DFT results

We ran DFT-PBEsol on a single ruthenium adatom on Mo(110) whose surface layer is a quarter Co (remark: the added element's arrangement is assumed) and found that its distance to the nearest Mo atom (at the easiest hop's saddle) is 2.26 Å, its height above the clean surface's outermost atom (at the easiest hop's saddle) is 1.77 Å, its Bader charge (at the easiest hop's saddle) is -0.46 e and its magnitude of its Hirshfeld spin moment (at the easiest hop's saddle) is 0.03 μB.